| Formula | Space group | Theory | Result |
|---|---|---|---|
| C16H15ClN2O2S | #2 | r2SCAN+rVV10 shifted to the HSE06 gap | n(589 nm) at 53° from c 1.70; principal refractive index at 589 nm (36° from b) 1.97; n(589 nm) at 37° from the a axis 2.02 |
| Zn2MnF6 | #146 | DFT-HSE06 | computed E_gap 4.08 eV |